Simulation summary

When the band of the Si-O stretch of O bonded to Hf and Si (the lower in wavenumber of 2 such; 3 modes per cell) at the reacting site after the step O-H* + (O)2Hf(NEtMe)2* → (O)3Hf(NEtMe)* + HNEtMe (earlier: Hf(NEtMe)4 binds at O-H and loses NEtMe as HNEtMe, then the grafted group loses NEtMe as HNEtMe to another O-H) on amorphous SiO₂ with 4.1 OH/nm² (cell area 1.5 nm²) is calculated with rev-vdW-DF2 (remark: such values missed their lab check in r2SCAN+rVV10; one small patch, and a learned potential made the glass; the product may have lower forms), the intensity-weighted harmonic frequency ΣI_iω_i/ΣI_i is 936 cm⁻¹.

When the band of the O-H stretch of hydrogen-bonded OH bonded to two Zn (one mode per cell) at the reacting site before the step O-AlCl2* + H2O → O-AlCl(OH)* + HCl (earlier: AlCl3 monomer binds at O-H and loses Cl as HCl) on amorphous InGaZnO4 with 6.9 OH per nm² (1.2 nm² cell) is calculated with rev-vdW-DF2 (remark: such values missed their lab check in r2SCAN+rVV10; one small patch, and a learned potential made the glass), the harmonic vibrational wavenumber ν̃ is 3457 cm⁻¹.

When the band of the C-H stretch of CH3 bonded to Mo and Si (the higher in wavenumber of 2 such; 2 modes per cell) at the reacting site after the step SiMe3(NMe2) → SiMe3* + NMe2* on bare Mo(110) (1.1 nm² cell) is calculated with GGA-PBEsol (remark: such values missed their lab check in r2SCAN+rVV10; the product may have lower forms), the intensity-weighted harmonic frequency ΣI_iω_i/ΣI_i is 2958 cm⁻¹.

When the band of the rock of NH2 bonded to Si (mixed with the Si-N stretch of NH2 bonded to Si; the lower in wavenumber of 2 such; 3 modes per cell) at the reacting site before the step N-H* + SiMe3(NMe2) → N-SiMe3* + HNMe2 on amorphous Si₃N₄ at surface coverages of 4.3 nm⁻² for NH₂ and 4.3 nm⁻² for NH (cell area 1.2 nm²) is calculated with r2SCAN+rVV10 (remark: such values missed their lab check in r2SCAN+rVV10; one small patch, and a learned potential made the glass), the intensity-weighted harmonic frequency ΣI_iω_i/ΣI_i is 864 cm⁻¹ and the harmonic frequency ω of the deuterated analog (D for H) is 687 cm⁻¹.

When the band of the antisymmetric Hf-O stretch of O bonded to C and Hf (mixed with the O-C stretch of CH3 bonded to O; one mode per cell) at the reacting site after the step Si-H* + Hf(OMe)4 → Si-Hf(OMe)3* + MeOH on Si(100)-(2×1) with the dangling bond of each dimer atom saturated by H (cell area 1.2 nm²) is calculated with rev-vdW-DF2 (remark: the product may have lower forms), the harmonic vibrational wavenumber ν̃ is 493 cm⁻¹.

When interstitial N neighboring a B-for-Ga substitution in GaN (charge -1, Cs symmetry, local vibrational mode: the 5th highest of 10) is calculated with r²SCAN (remark: may lie within the host's longitudinal optical band), the ω_harm is 760 cm⁻¹, the harmonic vibrational frequency with the defect's ¹¹B replaced by ¹⁰B is 763 cm⁻¹ and the localised-mode wavenumber in the harmonic approximation for ¹⁵N rather than ¹⁴N on the defect's N site is 758 cm⁻¹.

When the band of the symmetric Si-C stretch of CH3 bonded to Si (one mode per cell) at the reacting site before the step O-H* + O-SiMe2(NMe2)* → (O)2SiMe2* + HNMe2 (earlier: SiMe2(NMe2)2 binds at O-H and loses NMe2 as HNMe2) on hydroxylated α-Al₂O₃(0001) surface with 15.3 bridging OH groups per nm² (cell area 1.4 nm²) is calculated with r2SCAN+rVV10 (remark: such values missed their lab check in r2SCAN+rVV10), the harmonic vibrational wavenumber ν̃ is 682 cm⁻¹.

We ran GGA-PBEsol on the band of the antisymmetric Ru-O stretch of O bonded to Al and three Ru (one mode per cell) at the reacting site after the step AlMe3 → AlMe2* + Me* on Ru(0001), with a quarter layer of O in hcp hollows (2×2) (cell area 1.0 nm²) (remark: such values missed their lab check in r2SCAN+rVV10; the product may have lower forms) and found that its harmonic vibrational wavenumber ν̃ is 328 cm⁻¹.

We ran rev-vdW-DF2 on the band of the bend of CH bonded to two C and Ru (mixed with the bend of CH bonded to two C and Ir; the 2nd highest in wavenumber of 6 such; one mode per cell) at the reacting site after the step RuCp2 → Ru(C5H5)* + C5H5* on bare (111)-oriented Ir (cell area 1.0 nm²) (remark: such values missed their lab check in r2SCAN+rVV10; the product may have lower forms) and found that its harmonic vibrational wavenumber ν̃ is 1246 cm⁻¹.

When the band of the bend of OH bonded to two Hf (the 4th highest in wavenumber of 4 such; one mode per cell) at the reacting site after the step O-H* + SiH3(NSi2H6) → O-SiH3* + disilazane on hydroxylated monoclinic HfO₂(-111) slab carrying 2.3 bridging and 2.3 terminal OH groups per square nanometer (cell area 1.3 nm²) is calculated with rev-vdW-DF2 (remark: such values missed their lab check in r2SCAN+rVV10; the product may have lower forms), the harmonic vibrational wavenumber ν̃ is 674 cm⁻¹.

When a Si-for-Y substitution neighboring a Ge-for-Y substitution in C-type Y₂O₃ (charge +2, C1 symmetry, local vibrational mode: the 2nd highest of 4 found about its light atoms) is calculated with PBEsol at r2SCAN's lattice (remark: its lab check passed, but had no case like this), the ω_harm is 748 cm⁻¹.

When a Zn-for-In substitution neighboring a N-for-O substitution in bixbyite In₂O₃ [Ia-3] (charge +2, C1 symmetry, local vibrational mode: the only one, mainly a stretch of O-N) is calculated with PBEsol at r2SCAN's lattice (remark: its lab check passed, but had no case like this), the ω_harm is 1377 cm⁻¹.

When a Sr-for-Zr substitution neighboring a Si-for-Zr substitution in m-ZrO₂ (charge -2, C1 symmetry, local vibrational mode: the 2nd highest of 3, mainly a stretch of O-Si) is calculated with HSE06 at r2SCAN's lattice (remark: its lab check passed, but had no case like this; the structure may be metastable in r2SCAN), the ω_harm is 928 cm⁻¹.

When a Si-for-Ga substitution neighboring a N-for-O substitution in β-Ga₂O₃ (charge 0, at a 4-fold site of O and a 4-fold site of Ga, Cs symmetry, local vibrational mode: the highest of 4, shared by the defect's N and Si) is calculated with r²SCAN (remark: its lab check passed, but had no case like this), the ω_harm is 932 cm⁻¹, the harmonic vibrational frequency with silicon-30 substituted for the defect's silicon-28 atom is 926 cm⁻¹ and the localised-mode wavenumber in the harmonic approximation for ¹⁵N rather than ¹⁴N on the defect's N site is 912 cm⁻¹.

We ran r²SCAN on interstitial C neighboring a Sn substitutional in cubic C [Fd-3m] (charge -2, Cs symmetry, local vibrational mode: the 2nd highest of 6 found about its light atoms) (remark: the defect has a further local mode, which wasn't calculated) and found that its ω_harm is 1652 cm⁻¹ and its harmonic frequency with ¹³C substituted for ¹²C at the defect C atom is 1615 cm⁻¹.

When a Si substitutional neighboring a Si substitutional in Ge (at the measured lattice, charge 0, D3d symmetry, local vibrational mode: the 3rd highest of 3, shared by the defect's Si and Si, 2-fold degenerate) is calculated with r²SCAN, the ω_harm is 366 cm⁻¹, the harmonic vibrational frequency (64-site supercell, single k-point) is 360 cm⁻¹ and the harmonic LVM frequency (²⁸Si → ³⁰Si at both defect Si atoms) is 357 cm⁻¹.

When a Si-for-In substitution neighboring an O-for-P substitution in InP (charge +2, Cs symmetry, local vibrational mode: the highest of 7 found about its light atoms, mainly a stretch of Si-O) is calculated with PBEsol at r2SCAN's lattice (remark: the defect has a further local mode, which wasn't calculated), the harmonic vibrational frequency (64-site supercell, single k-point) is 849 cm⁻¹.

When the band of the Mo-O stretch of O bonded to Cu and Mo (one mode per cell) at the reacting site after the step MoO2Cl2 → MoO2Cl* + Cl* on bare (110)-oriented Cu (cell area 1.1 nm²) is calculated with GGA-PBEsol (remark: such values missed their lab check in r2SCAN+rVV10; the product may have lower forms), the harmonic vibrational wavenumber ν̃ is 849 cm⁻¹.

We ran HSE on C on S's site next to a vacancy of W in 2H-WS2 [P63/mmc] (2H polytype, at the measured lattice, charge 0, C1 symmetry, local vibrational mode: the 2nd highest of 6, mainly a stretch of S-C) and found that its ω_harm is 802 cm⁻¹.

We ran rev-vdW-DF2 on the band of the rock of CH3 bonded to C (mixed with the twist of CH2 bonded to C and Rh; the 4th highest in wavenumber of 4 such; one mode per cell) at the reacting site after the step ZnEt2 → ZnEt* + Et* on bare (111)-oriented Rh (cell area 1.0 nm²) (remark: such values missed their lab check in r2SCAN+rVV10; the product may have lower forms) and found that its harmonic vibrational wavenumber ν̃ is 848 cm⁻¹.

When the band of the antisymmetric C-H stretch of CH3 bonded to Si (2 modes per cell) at the reacting site after the step SiH3CH3(g) → SiH2CH3* + H* (at the two atoms of one dimer (bare Si and bare Si)) on clean Si₀.₂₅Ge₀.₇₅(001)(2×1) (cell area 2.5 nm²) is calculated with r2SCAN+rVV10 (remark: the product may have lower forms), the intensity-weighted harmonic frequency ΣI_iω_i/ΣI_i is 3099 cm⁻¹, the anharmonic vibrational frequency in the Morse approximation is 2971 cm⁻¹ and the harmonic frequency ω of the deuterated analog (D for H) is 2293 cm⁻¹.

We ran HSE06 at r2SCAN's lattice on a N-for-O substitution neighboring a F-for-O substitution in cubic Sc₂O₃ [Ia-3] (charge 0, C1 symmetry, local vibrational mode: the only one, mainly a stretch of Sc-N) (remark: its lab check passed, but had no case like this; may lie within the host's longitudinal optical band) and found that its ω_harm is 741 cm⁻¹.

When the band of the antisymmetric C-H stretch of CH3 bonded to Si (2 modes per cell) at the reacting site after the step SiMe3(NMe2) → SiMe3* + NMe2* on bare (110)-oriented W (cell area 1.1 nm²) is calculated with rev-vdW-DF2 (remark: such values missed their lab check in r2SCAN+rVV10; the product may have lower forms), the intensity-weighted harmonic frequency ΣI_iω_i/ΣI_i is 3000 cm⁻¹.

We ran rev-vdW-DF2 on the band of the Si-Cl stretch of Cl bonded to Si (one mode per cell) at the reacting site before the step Cl* + H* → HCl(g) (at neighbouring atoms of two dimers in one row (Si-Cl and Si-H)) on otherwise clean Si0.75Ge0.25(001)-2×1 (cell area 2.4 nm²) and found that its harmonic vibrational wavenumber ν̃ is 478 cm⁻¹.